[r2SCAN+D4] HAsO₃ [C2/c]: K_0 = 75 GPa
[DFT-PBEsol] Sr2NiBi [Pnma], (100) surface: γ_surf = 0.6 J m⁻²
[DFT-HSE06] Al₂Mg₂S₅ [P-3m1]: calculated E_g (direct) = 3.16 eV, mass per unit volume = 2.32 g cm⁻³, formation energy ΔE_cp relative to the most competing phases = 25 meV/atom
[DFT-r2SCAN] Ti₂Pm₂O₇ [Fd-3m]: mass per unit volume = 6.09 g cm⁻³, formation energy ΔE_cp relative to the most competing phases = 7 meV/atom
[DFT-r2SCAN] GaPd₂Y [Pnma]: heat of formation = -0.9 eV per atom
[DFT-HSE06] SrCa₂OHF₅ [P3m1]: calculated band gap = 7.6 eV
[DFT-r2SCAN] Cu3Ta7O19 [P63/m], (0001) surface: γ_surf = 1.5 J m⁻²
[DFT-HSE06] Cr2Zr2TiO12 [P-1]: calculated band gap = 3.5 eV
[DFT-PBEsol] Al₅Nb₂ZrMgSc [R-3m]: net magnetic moment μ = 0.0 μB per atom
[r2SCAN+rVV10] Ba12MoSn2SbP12 [P1]: mass per unit volume = 4.74 g cm⁻³, formation energy ΔE_cp relative to the most competing phases = 80 meV/atom, crystal binding energy relative to isolated atoms = 4.10 eV per atom
[TDDFT on the F centre (PBE0, in an embedded cluster)] Mg₂SeS [Pnma]: mean F-center absorption energy (TDDFT) = 3.05 eV, photon energy hν of the lowest F-centre band component (TDDFT) = 2.56 eV, F-centre absorption band splitting by time-dependent density functional theory = 0.90 eV
[r2SCAN+rVV10] Ba2O [Ibam]: cell volume per atom = 48 A^3/atom
[the study of adsorption in HSE06+D4 (starting from r2SCAN's structures)] Sr5CaSi2O10 [P4cc], (102) surface (remark: on one of two sides that nearly tie; at this coverage): adsorption energy ΔE_H calculated with HSE06+D4 = 0.15 eV
[DFT-r2SCAN] Na2SO3 [P-3]: K_0 = 47 GPa
[DFT-r2SCAN] Th₃P₄ [I-43d], interstitial He atom (Heᵢ): He binding energy (one added atom) = -2.07 eV, change in cell volume induced by one extra helium atom = 4.9 Å³, ΔM_tot of the cell on adding one He atom = 0.00 μ_B
[DFT-r2SCAN] thiogallate-type Al₂CdS₄(211) surface: γ_surf = 0.7 J m⁻²